DFT results

With transition-state theory on ωB97M-V//r²SCAN+rVV10, we obtain for the reaction O-H* + SiH(NMe2)3 → O-SiH(NMe2)2* + HNMe2 (SiH(NMe2)3 = tris(dimethylamino)silane) on a-SiO$_{2}$ with an OH site density of 4.1 sites/nm² (1.45 nm² cell, gas at 10 Pa) (remark: r2SCAN+rVV10 missed its lab check on sticking probabilities; one patch of a glass that a learned potential made; the slab has a lower form) a log10(r$_{net}$ / s⁻¹) per site at 150 °C, competing reactions neglected of 2.8, a log10(r$_{net}$ / s⁻¹) per site at 250 °C, competing reactions neglected of 1.7, a log10(r$_{net}$ / s⁻¹) per site at 350 °C, competing reactions neglected of 0.8 and a log10(r$_{net}$ / s⁻¹) per site at 450 °C, competing reactions neglected of 0.3.

With transition-state theory on ωB97M-V//r²SCAN+rVV10, we obtain for the reaction O-H* + HfCl4 → O-HfCl3* + HCl at a full inhibitor layer of ethanol (bound by EtOH + OH* → C2H5O* + H2O; 4.5 per nm²), less one molecule per cell, on hydroxylated m-ZrO$_{2}$($\bar{1}$11), bridging OH coverage 4.5 nm⁻² (1.33 nm² cell, gas at 10 Pa) (remark: not checked against measurements; from a constrained structure, not a true saddle; the true top may be higher; with estimated vibrations) a log10(r$_{net}$ / s⁻¹) per site at 150 °C, competing reactions neglected of 1.3, a log10(r$_{net}$ / s⁻¹) per site at 250 °C, competing reactions neglected of 3.7 and a log10(r$_{net}$ / s⁻¹) per site at 350 °C, competing reactions neglected of 4.1.

With transition-state theory on rev-vdW-DF2//r²SCAN+rVV10, we obtain for the reaction Mo(CO)6 → Mo(CO)5* + CO at a full inhibitor layer of butyltrihydroxysilane (bound by Si(nBu)(OH)3 + NH2* → SiC4H11O3* + NH3; 3.4 per nm²) on a-Si$_{3}$N$_{4}$ with an areal density of 4.3 per nm² for NH$_{2}$ and 4.3 per nm² for NH (1.16 nm² cell, gas at 10 Pa) (remark: not checked against measurements; from a constrained structure, not a true saddle; its edge-sharing tetrahedra may be unusually reactive; one patch of a glass that a learned potential made; the final products' energy is unknown; the slab has a lower form; with estimated vibrations) a log10(r$_{net}$ / s⁻¹) per site at 150 °C, competing reactions neglected of -49.6, a log10(r$_{net}$ / s⁻¹) per site at 250 °C, competing reactions neglected of -40.2 and a log10(r$_{net}$ / s⁻¹) per site at 350 °C, competing reactions neglected of -33.8.

Calculations on the reaction O-H* + Ru(tmm)(CO)3 → O-Ru(CO)3(tmm·H)* (Ru(tmm)(CO)3 = tricarbonyl(trimethylenemethane)ruthenium) at a full inhibitor layer of pyridine (bound by pyridine + H* → C5H6N*; 1.4 per nm²) on a-TiO$_{2}$ with an OH site density of 4.1 sites/nm² (1.46 nm² cell, gas at 10 Pa) with transition-state theory on rev-vdW-DF2//r²SCAN+rVV10 (remark: not checked against measurements; a higher saddle may lie on the way; an unconfirmed saddle; one patch of a glass that a learned potential made; the product can fall back, so it assumes a further step that takes 1 s; the reference layer relaxed to a lower form; with estimated vibrations) yield a log10(r$_{net}$ / s⁻¹) per site at 150 °C, competing reactions neglected of -11.6, a log10(r$_{net}$ / s⁻¹) per site at 250 °C, competing reactions neglected of -12.1 and a log10(r$_{net}$ / s⁻¹) per site at 350 °C, competing reactions neglected of -12.4.